DFT results

The (0 1 0) face of orthorhombic ordered Ga₀.₂Al₀.₈P (space group Imm2, orthorhombic) (outermost layer AlP, subsurface AlP and GaP) was studied in r2SCAN, where its outer atoms move out from slab middle (Al) equals -0.44 Å and its outer atoms move out from slab middle (P) equals 0.16 Å.

Within r2SCAN, the (1 0 1) face of tetragonal V₇Ge (space group I4/mmm, tetragonal) (outermost layer a half-occupied layer of Ge, subsurface V) is found to have an outer atoms move out from slab middle (Ge) of -0.24 Å.

Within r2SCAN, the (011) surface of Sc3HfCo4 (space group Pmmm) (ending in half a plane of ScCo over ScCo and HfCo) is found to have an outer atoms move out from slab middle (Sc) of -0.21 Å and an outer atoms move out from slab middle (Co) of -0.29 Å.

The (1 1 1) face of cubic GdIr₂ (space group Fd-3m, cubic) (outermost layer a half-occupied layer of Ir, subsurface Gd) was studied in r2SCAN, where its outer atoms move out from slab middle (Ir) equals -0.11 Å.

The (0 0 1) face of orthorhombic Y₂PdSi₃ (space group Fmmm, orthorhombic) (outermost layer a half-occupied layer of Y, subsurface 2 Si) was studied in r2SCAN, where its outer atoms move out from slab middle (Y) equals -0.21 Å.

Within r2SCAN, the (0 1 0) face of wurtz-kesterite Ag₂ZnSiS₄ (outermost layer S, subsurface AgZnS) is found to have an outer atoms move out from slab middle (S) of 0.18 Å.

The (1 1 0) face of double perovskite Ba₂LuIrO₆ (outermost layer 2 O, subsurface Ba₂LuIrO₂) was studied in r2SCAN, where its outer atoms move out from slab middle (O) equals -0.15 Å.

Within r2SCAN, the (0 1 0) face of orthorhombic Sc₃Fe₂Si₃ (space group Cmcm, orthorhombic) (outermost layer 2 Sc, subsurface 2 Si) is found to have an outer atoms move out from slab middle (Sc) of -0.15 Å.

The (1 0 0) face of cubic In₃(PO₄)₂ (space group I-43d, cubic) (outermost layer 0.5 In (out of 3 In), subsurface a half-occupied layer of O, P, 2 O, 2.5 In (out of 3 In) and 2 O) was studied in r2SCAN, where its outer atoms move out from slab middle (In) equals 0.32 Å.

The (1 0 0) face of tetragonal ScNiC₂ (space group P4/nmm, tetragonal) (outermost layer ScNiC₂, subsurface ScNiC₂) was studied in r2SCAN, where its outer atoms move out from slab middle (Sc) equals -0.19 Å, its outer atoms move out from slab middle (Ni) equals -0.05 Å and its outer atoms move out from slab middle (C) equals -0.01 Å.

Within r2SCAN, the (1 0 0) face of monoclinic La₅Ir₂ (space group C2/c, monoclinic) (outermost layer La, subsurface Ir) is found to have an outer atoms move out from slab middle (La) of -0.14 Å.

Within r2SCAN, the (1 1 0) face of half-Heusler ScPdSb (outermost layer ScPdSb, subsurface ScPdSb) is found to have an outer atoms move out from slab middle (Sc) of -0.14 Å, an outer atoms move out from slab middle (Pd) of -0.16 Å and an outer atoms move out from slab middle (Sb) of 0.13 Å.

Within r2SCAN+rVV10, the (1 1 0) face of monoclinic BaSeF (space group C2/m, monoclinic) (outermost layer Ba, subsurface F) is found to have an outer atoms move out from slab middle (Ba) of -0.23 Å.

Within r2SCAN, the (2 1 0) face of B27 titanium monosilicide (outermost layer Si, subsurface Ti) is found to have an outer atoms move out from slab middle (Si) of 0.11 Å.

Within r2SCAN, the (100) surface of AgGaS2 (space group Pna21) (ending in S over Ag) is found to have an outer atoms move out from slab middle (S) of 0.28 Å.

Within r2SCAN+U, the (0 1 0) face of double perovskite Ca₂CrTaO₆ (outermost layer 2 O, subsurface Ca) is found to have an outer atoms move out from slab middle (O) of -0.21 Å.

The (0 0 1) face of monoclinic HfVO₄ (space group C2/m, monoclinic) (outermost layer O, subsurface O and HfV) was studied in r2SCAN+U, where its outer atoms move out from slab middle (O) equals 0.05 Å.

Within r2SCAN, the (1 0 0) face of tetragonal LaIrGe₃ (space group I4mm, tetragonal) (outermost layer LaIrGe₃, subsurface LaIrGe₃) is found to have an outer atoms move out from slab middle (La) of -0.20 Å, an outer atoms move out from slab middle (Ge) of 0.14 Å and an outer atoms move out from slab middle (Ir) of -0.19 Å.

Within r2SCAN, the (011) surface of NbCo2B (space group P21/c) (ending in B over Co) is found to have an outer atoms move out from slab middle (B) of -0.20 Å.

The (110) surface of ScPd2Zn2 (space group C2/m) (ending in half a plane of Sc over Zn) was studied in r2SCAN, where its outer atoms move out from slab middle (Sc) equals -0.25 Å.

The (01-15) face of rhombohedral Ba₂CaC₆O₆N₆ (space group R-3, rhombohedral) (outermost layer O, subsurface O and N) was studied in r2SCAN, where its outer atoms move out from slab middle (O) equals -0.38 Å.

Within r2SCAN, the (0001) surface of Zr3Ti2Ga3 (space group P63/mcm) (ending in half a plane of Ti over Zr3Ga3) is found to have an outer atoms move out from slab middle (Ti) of -0.20 Å.

Within r2SCAN+rVV10, the (0 0 1) face of monoclinic KNdGeS₄ (space group P2₁, monoclinic) (outermost layer K, subsurface S) is found to have an outer atoms move out from slab middle (K) of -0.20 Å.

The (0 0 1) face of orthorhombic BaRu₂Ge₂ (space group Fddd, orthorhombic) (outermost layer a half-occupied layer of Ru, subsurface BaGe₂) was studied in r2SCAN, where its outer atoms move out from slab middle (Ru) equals -0.16 Å.